DFT results

Calculations on interstitial Fe in 3C-SiC (F-43m) (neutral, 2 unpaired electrons) with DFT-PBEsol (remark: from a small supercell, whose images affect the defect strongly; the force constants are rough) yield an on-site force constant of Fe (softest direction) of 19.5 eV/Å², an on-site force constant of Fe (intermediate direction) of 21.3 eV/Å² and an on-site force constant of Fe (stiffest direction) of 21.3 eV/Å².